Calculated properties

When ZnNi₃La₂Sb₄ in No. 115 is calculated with PBEsol, the electronic density of states near the Fermi level (within about 0.2 eV) is 0.400 states/eV per atom.
We ran r²SCAN on V₅S₄ in No. 87 (+1% axial strain in the [001] direction) and found that its electronic density of states near the Fermi level (within about 0.2 eV) is 0.622 states/eV per atom, its E(ε) − E(0) is 1.039 meV atom⁻¹ and its uniaxial stress (+ tensile, − compressive) is 2.250 GPa.
When InCsTe in No. 63 is calculated with optB88-vdW, the electronic density of states near the Fermi level (within about 0.2 eV) is 0.102 states/eV per atom.
When BaAu2AlSn in P4/nmm (at 1 GPa) is calculated with AM05, the electronic density of states near the Fermi level (within about 0.2 eV) is 0.560 states/eV per atom.
When Au₄B in No. 166 ((0001) in-plane biaxial strain of -0.8%) is calculated with PBEsol, the electronic density of states near the Fermi level (within about 0.2 eV) is 0.340 states/eV per atom, the E(ε) − E(0) is 1.054 meV atom⁻¹ and the mean in-plane normal stress in the tension-positive convention is -1.255 GPa.
When Sc₂Y₂O in No. 123 (pressure: 8 GPa) is calculated with LAK, the electronic density of states near the Fermi level (within about 0.2 eV) is 0.894 states/eV per atom.
When Ge2Sn3C3 in Pm is calculated with r²SCAN, the electronic density of states near the Fermi level (within about 0.2 eV) is 0.043 states/eV per atom.
When AgSnBi2Te4 in P2/m (at 4 GPa) is calculated with PBEsol, the electronic density of states near the Fermi level (within about 0.2 eV) is 0.510 states/eV per atom.
We ran PBEsol on AlPd₂Pt in No. 69 (-1% axial strain in the [100] direction) and found that its electronic density of states near the Fermi level (within about 0.2 eV) is 0.588 states/eV per atom, its E(ε) − E(0) is 0.183 meV atom⁻¹ and its uniaxial stress (+ tensile, − compressive) is -0.322 GPa.
When Ta₃Hf₂As₄ in No. 8 is calculated with r2SCAN-L, the electronic density of states near the Fermi level (within about 0.2 eV) is 0.443 states/eV per atom.
When La₄SbP₂Se in No. 10 is calculated with LDA, the electronic density of states near the Fermi level (within about 0.2 eV) is 0.296 states/eV per atom.
When Ni₂TiHfSi₂ in No. 38 ((001) in-plane biaxial strain of +1.5%) is calculated with MGGAC, the electronic density of states near the Fermi level (within about 0.2 eV) is 0.523 states/eV per atom.
We ran LDA (VWN) on Al₂Ru in No. 225 (with the lattice vectors of PtAl₂) and found that its electronic density of states near the Fermi level (within about 0.2 eV) is 0.432 states/eV per atom and its average v_F is 7.324 10⁵ m/s.
We ran rMS-RPBEl on InPd₂Sr in No. 51 ((001) in-plane biaxial strain of -1%) and found that its electronic density of states near the Fermi level (within about 0.2 eV) is 0.410 states/eV per atom.
We ran HSE06+D3(BJ) on NbTaS in No. 99 and found that its electronic density of states near the Fermi level (within about 0.2 eV) is 0.394 states/eV per atom.
When Al₅NiCu₄ in No. 123 is calculated with r²SCAN, the electronic density of states near the Fermi level (within about 0.2 eV) is 0.210 states/eV per atom.
When Hf₂MgN in No. 166 (R3̄m before relaxation) is calculated with HSE06, the electronic density of states near the Fermi level (within about 0.2 eV) is 0.382 states/eV per atom and the average v_F is 5.273 10⁵ m/s.
When Cu₆Pt in No. 148 (with the lattice vectors of NiCu₆) is calculated with optB88-vdW, the electronic density of states near the Fermi level (within about 0.2 eV) is 0.282 states/eV per atom.
We ran LDA on ZnCuRuMg in No. 47 ((001) in-plane biaxial strain of +1.2%) and found that its electronic density of states near the Fermi level (within about 0.2 eV) is 0.438 states/eV per atom, its average v_F is 4.261 10⁵ m/s, its E(ε) − E(0) is 3.109 meV atom⁻¹ and its mean in-plane normal stress in the tension-positive convention is 3.132 GPa.
We ran PBEsol on NiCuO₂ in No. 98 ((100) in-plane biaxial strain of +3%) and found that its electronic density of states near the Fermi level (within about 0.2 eV) is 0.680 states/eV per atom, its E(ε) − E(0) is 11.30 meV atom⁻¹ and its mean in-plane normal stress in the tension-positive convention is 5.967 GPa.
When CrPSe4 in C2/m is calculated with vdW-DF-C09, the electronic density of states near the Fermi level (within about 0.2 eV) is 0.452 states/eV per atom, the spin polarization P close to the Fermi level is 43.01 % and the highest spin magnetic moment among all atomic sites is 2.520 μB.
When La2PdPtGe2N2 in P-4m2 (-1.6% uniaxial strain along [110]) is calculated with PBEsol, the electronic density of states near the Fermi level (within about 0.2 eV) is 0.374 states/eV per atom, the E(ε) − E(0) is 2.207 meV atom⁻¹ and the uniaxial stress (+ tensile, − compressive) is -2.709 GPa.
When WC-type niobium(III) nitride is calculated with HSE12, the electronic density of states near the Fermi level (within about 0.2 eV) is 0.021 states/eV per atom.
When HgPbTe₂ in No. 38 is calculated with SCAN, the electronic density of states near the Fermi level (within about 0.2 eV) is 0.564 states/eV per atom.
When Ru₄Cs₂As₃P in No. 38 is calculated with PBEsol, the electronic density of states near the Fermi level (within about 0.2 eV) is 0.608 states/eV per atom.
We ran PBEsol+SOC on Ni₂PtTiGe₂ in No. 99 and found that its electronic density of states near the Fermi level (within about 0.2 eV) is 1.072 states/eV per atom.
We ran LDA on V in Im-3m (+1% biaxial strain in the (111) plane) and found that its electronic density of states near the Fermi level (within about 0.2 eV) is 1.794 states/eV per atom, its average v_F is 3.963 10⁵ m/s, its E(ε) − E(0) is -0.371 meV atom⁻¹ and its mean in-plane normal stress in the tension-positive convention is -0.339 GPa.
When GaPdRhNi in No. 216 ((001) in-plane biaxial strain of -1%) is calculated with TM, the electronic density of states near the Fermi level (within about 0.2 eV) is 0.973 states/eV per atom, the average v_F is 1.890 10⁵ m/s, the spin polarization P close to the Fermi level is -74.98 % and the highest spin magnetic moment among all atomic sites is 0.711 μB.
We ran LDA on PtTi₃Si₄ in No. 6 (-0.75% axial strain in the [001] direction) and found that its electronic density of states near the Fermi level (within about 0.2 eV) is 0.635 states/eV per atom.
We ran HSE06 on NiCo₅Fe₂ in No. 139 (remark: doubtful: the cells may be in different spin or electronic states, so their differences needn't come from the stated change) and found that its electronic density of states near the Fermi level (within about 0.2 eV) is 0.301 states/eV per atom, its spin polarization P close to the Fermi level is -32.59 % and its highest spin magnetic moment among all atomic sites is 3.248 μB.
We ran PBEsol+SOC on AlCoRuW in No. 47 and found that its electronic density of states near the Fermi level (within about 0.2 eV) is 0.564 states/eV per atom, its highest spin magnetic moment among all atomic sites is 1.201 μB and its highest atom-resolved orbital moment m_L in absolute value is 0.068 μB.
We ran PBEsol on Ga₃Co₄Cr in No. 123 (pressure: 12 GPa) and found that its electronic density of states near the Fermi level (within about 0.2 eV) is 0.647 states/eV per atom, its spin polarization P close to the Fermi level is 62.89 %, its highest spin magnetic moment among all atomic sites is 1.455 μB, its magnetocrystalline anisotropy energy (MAE, easy axis positive) is 0.036 meV atom⁻¹, its E_MCA/V (easy axis positive) is 0.536 MJ/m³ and its atomic orbital magnetic moment (most magnetic element) is 0.003 μB.